Calculated properties

ion-pair production in the gas phase (e + SiFCl2Br → SiFClBr⁺ + Cl⁻ + e) | B2GP-PLYP-D3(BJ)//ωB97X-D3(BJ) (remark: not checked against measurements) | thermochemical threshold energy at 0 K: 9.15 eV
dissociative attachment process e + SbI2 → I⁻ + SbI in the gas phase | B2GP-PLYP-D3(BJ)//ωB97X-D3(BJ) (remark: not checked against measurements) | thermochemical threshold energy at 0 K: -0.85 eV
gas-phase DI process e⁻ + InCl3(NH3) → 2e⁻ + InCl3⁺ + NH3 | B2GP-PLYP-D3(BJ)//ωB97X-D3(BJ) (remark: not checked against measurements) | thermochemical threshold energy at 0 K: 12.24 eV
gas-phase dissociative electron attachment e⁻ + SbPhCl2 → SbCl2⁻ + Ph | r2SCAN-D4//ωB97X-D3(BJ) (remark: not checked against measurements; a ground state's spin is unsure) | thermochemical threshold energy at 0 K: 0.95 eV